DFT results

formula	method	remark	theoretical energy gap of the insulator [eV]
a-Al2Si2O7 in contact with GaN	dielectric-dependent PBE0	a learned potential made the glass	8.55
a-DyTaO4 in contact with 4H-SiC	dielectric-dependent PBE0	a learned potential made the glass; 4f levels left out	5.84
a-Al0.9Ge0.1O1.55 in contact with GaN	dielectric-dependent PBE0	a learned potential made the glass	7.01
a-Al0.6Si0.4O1.7 in contact with GaN	dielectric-dependent PBE0	a learned potential made the glass	8.14
a-P0.6Al0.4O2.1 in contact with 4H-SiC	dielectric-dependent PBE0	a learned potential made the glass	9.24
a-Hf0.7Ta0.3O1.31N0.56 in contact with GaN	dielectric-dependent PBE0	a learned potential made the glass	3.98
a-Sc0.7Er0.3O1.5 in contact with GaN	dielectric-dependent PBE0	a learned potential made the glass; 4f levels left out	5.86
amorphous Hf0.8Ga0.2O1.9 on GaN	dielectric-dependent PBE0	a learned potential made the glass	5.72
a-Ta0.7Si0.3O2.35 in contact with GaN	dielectric-dependent PBE0	a learned potential made the glass	6.19
a-Ba2Y2O5 in contact with GaN	dielectric-dependent PBE0	a learned potential made the glass	4.51
a-Ti0.7Si0.3O2 in contact with GaN	dielectric-dependent PBE0	a learned potential made the glass	5.90
a-Ba0.8Be0.2O in contact with 4H-SiC	dielectric-dependent PBE0	a learned potential made the glass	4.01